RuCl4(a) + Si(CH3)3(a) → RuCl3(a) + SiCl(CH3)3(a) on a Ru(0001) surface by optB88-vdW//rev-vdW-DF2 (remark: this method puts whole depositions too far uphill) -> ΔE_rxn (species adsorbed separately) 0.94 eV